Calculated properties

4H-SiC [P6_3mc, hexagonal], point defect K_C, 4H phase, h site of the C sublattice, +1 charge state, spin moment 2 μB
functional: DFT-r2SCAN
smallest eigenvalue of the on-site force-constant matrix of K: 6.1 eV/Å²
intermediate principal value of the onsite force-constant tensor Φii of the potassium atom: 6.2 eV/Å²
largest eigenvalue of the on-site force-constant matrix of K: 6.3 eV/Å²